* amorphous 1:3:2 indium-gallium-zinc oxide, Ga atom (bonded to 4 O; 3.56 Å from the defect) at an O vacancy (charge 0; the missing O was bonded to 1 In, 1 Ga and 1 Zn; nearest metals Zn at 1.7 Å, In at 2.0 Å, Ga at 2.6 Å, Zn at 3.2 Å and Ga at 3.6 Å): r2SCAN (remark: not checked against measurements; a learned potential made the glass; with the core hole its sign may differ) initial-state Ga 1s binding-energy shift (relative to its element's mean in the defect-free film) -0.12 eV, initial-state Ga 1s binding-energy shift (relative to the same atom without the defect) 0.05 eV
* AbA-CaC-stacked bilayer of Janus H-MoSTe (Te-Mo-S, bottom to top) on WSe2, sites labeled bottom to top, uppercase for anions and lowercase for cations, strained to the same lattice parameter: HSE06-D3(BJ) on r2SCAN+rVV10 geometries (remark: not checked against measurements) electrostatic potential step (vacuum above minus below) -1502.6 mV
* the gas-phase reaction MoCl5(py) → MoCl5 + pyridine, py: pyridine: ωB97M-V//PBE0-D3(BJ) in PySCF (remark: this method missed its lab check) bond dissociation enthalpy at 298 K 109.3 kJ/mol
* NO on fluorinated monoclinic HfO2(-111) with 18.3 F/nm², non-dissociative adsorption, θ = 0.76 nm⁻²: r2SCAN+rVV10 (remark: the surface is metastable, as it has a lower form) deformation energy of the surface 0.12 eV, deformation energy of the adsorbate 0.01 eV, interaction energy of the deformed adsorbate and surface -0.58 eV, nonlocal dispersion term of the adsorption energy -0.17 eV, zero-point energy change on adsorption 0.05 eV, highest harmonic wavenumber of the adsorbate 1988 cm-1
* dissociative electron capture by gaseous Co(CO)(NO)(PH3) to form the Co(NO)(PH3)⁻ anion and neutral CO: B2GP-PLYP-D3(BJ)//ωB97X-D3(BJ) (remark: not checked against measurements; an electronic state is unsure) thermochemical threshold energy at 0 K 1.42 eV
* amorphous SiO2 with 4.1 OH/nm², reaction [C2F3O2]* + Ru(tmm)(CO)3 → [C2F3O2]Ru(tmm)(CO)2* + CO (Ru(tmm)(CO)3 = tricarbonyl(trimethylenemethane)ruthenium) at a full inhibitor layer of CF3COOH (bound by CF3COOH + OH* → C2O2F3* + H2O; 3.4 per nm²), less one molecule per cell,, in-plane cell area 1.45 nm², pressure of the gas 10 Pa: transition-state theory on optB88-vdW//r2SCAN+rVV10 (remark: not checked against measurements; an unconfirmed saddle; one patch of a glass that a learned potential made; the slab has a lower form; with estimated vibrations) Arrhenius activation energy of the reaction from the adsorbed state (250 °C) 1.65 eV, log10 of the rate constant of the reaction from the adsorbed state in s⁻¹ (250 °C) -4.0, log10 of the reverse rate constant in s⁻¹ (250 °C) 11.5, log10 of the reaction probability per collision (250 °C) -14.9
* Hacac adsorbed on Si-terminated PtSi(011) (axes b < a < c), Hacac: acetylacetone (enol): detailed balance with unit sticking on RPBE//rev-vdW-DF2 (remark: the same calculation in rev-vdW-DF2 missed its lab check on binding energies) log10 of the desorption rate constant in s⁻¹ (200 °C) 11.4, log10 of the desorption rate constant in s⁻¹ (300 °C) 12.6, log10 of the desorption rate constant in s⁻¹ (400 °C) 13.4
* InGaZnO4 quenched into the amorphous state at 270 K ps⁻¹, Ga atom (neighbours O at 1.82, 1.86 and 1.91 Å; nearest metal Zn at 2.87 Å; 2.62 Å from the defect) with the most spin in its sphere at an O vacancy holding one H (charge 0; as H on metal; the missing O was bonded to 1 In, 1 Ga and 2 Zn; nearest metals Ga at 1.8 Å, Zn at 2.1 Å, In at 2.4 Å, Zn at 2.6 Å and Ga at 2.6 Å): LAK on r2SCAN geometries (remark: a learned potential made the glass; this form is never the stable one in HSE06) net s spin on the atom (in its PAW sphere) 0.060 electrons, net p spin on the atom (in its PAW sphere) 0.087 electrons, net d spin on the atom (in its PAW sphere) 0.012 electrons
* bare Ru(0001), O atom (in O3Ru; bonded to Ru) of the adsorbed product of the step RuO4 → RuO3* + O*, coverage 0.99 per nm²: r2SCAN ΔSCF on r2SCAN+rVV10 geometries (remark: not checked against measurements; the product may have lower forms) core-level O 1s binding-energy shift (relative to O bonded to Ru in gaseous RuO4, after adding the adsorbate-free surface's work function) -4.84 eV, initial-state part of the O 1s shift (relative to O bonded to Ru in gaseous RuO4, after adding the adsorbate-free surface's work function) -1.32 eV, final-state (screening) part of the O 1s shift (relative to O bonded to Ru in gaseous RuO4, after adding the adsorbate-free surface's work function) -3.52 eV
* Si DB (Si_3 back-bonded) near SiO2/Si0.75Ge0.25(001), with Si0.75Ge0.25 strained to Si, 0.8 Å into the Si0.75Ge0.25 from interface 2, total charge 0, reaction: Si• + NH3 → Si-NH2 + H: r2SCAN (remark: one path at one site in one model; the bonds that change differ from those named; the released atom ends up bonded, not free; the products have a lower arrangement; not checked against measurements) reverse barrier 0.76 eV
* amorphous 2:1:1 indium-gallium-zinc oxide, H atom (neighbours In at 1.75 Å (which has 3 O), In at 2.13 Å (5 O); nearest O at 2.60 and 2.63 Å) at interstitial H (charge -1; as H on metal; nearest metals In at 1.7 Å, In at 2.1 Å, Zn at 2.5 Å, In at 3.2 Å and In at 3.4 Å): HSE06 on r2SCAN geometries (remark: such values missed their lab check, which had only other elements; a learned potential made the glass; usually not the lowest form at this charge; includes a lasting rearrangement of the glass) quadrupole coupling C_Q of ²H 0.064 MHz, field-gradient asymmetry η 0.26
* antiparallel bilayer of ZrS2 on H-MoTe2 in AbA CbA stacking, sites labeled bottom to top, uppercase for anions and lowercase for cations, strained to the same lattice parameter: HSE06 on r2SCAN+rVV10 geometries (remark: not checked against measurements) valence band maximum relative to the vacuum above (at K) -5.450 eV, share of the valence band maximum on layer 1 from the bottom 100 %, share of the valence band maximum on layer 2 from the bottom 0.00 %, conduction band minimum relative to the vacuum above (at M) -5.223 eV, share of the conduction band minimum on layer 1 from the bottom 3 %, share of the conduction band minimum on layer 2 from the bottom 97 %
* post-reaction complex of the ligand exchange Ni(CH2CHCH2)2 + Si2H6 → NiH(CH2CHCH2) + CH2CHCH2SiH2SiH3 in the gas phase, singlet state: ωB97X-D3(BJ) entropy at 298 K and 1 bar relative to the separated reactants -148.0 J/(mol K), Ni-Si distance (shorter additional bond between the two reactants) 2.25 Å, Ni-Si Mayer bond order (shorter additional bond between the two reactants) 0.66, Ni-Si distance (longer additional bond between the two reactants) 2.28 Å, Ni-Si Mayer bond order (longer additional bond between the two reactants) 0.59, C-Si distance (additional bond between the two reactants) 2.68 Å
* hydroxylated β-Ga2O3(010) slab carrying 5.8 bridging and 5.8 terminal OH groups per square nanometer, band of the antisymmetric Ga-O stretch of OH bonded to two Ga (mixed with the skeletal bend at OH bonded to two Ga; Ga-O stretch of OH bonded to Ga; 8 modes per cell), 1.4 nm² surface cell: r2SCAN+rVV10 mean length of the stretching bonds 1.895 Å
* Rh(111) surface with an adatom, reaction Rh* + 2 HCOOH(g) → Rh(HCOO)2(g) + H2(g) at the added Rh atom (originally bonded to 3 Rh), 1.55 nm² supercell: r2SCAN+rVV10 (remark: not checked against measurements; r2SCAN+rVV10's magnetism here may be an artefact) overall reaction energy per atom removed 1.40 eV
* SiO2 on strained Si0.5Ge0.5(001) lattice-matched in plane to Si, O atom (bonded to 1 H at 0.96 Å and 1 Si at 1.61 Å with an angle of 121°; 5.3 Å into the amorphous SiO2 from the interface) in a stack: HSE06 (remark: one small model of the interface; the alloy is an ordered stand-in) intrinsic-atomic-orbital (IAO) charge of O (ground state) -0.86 e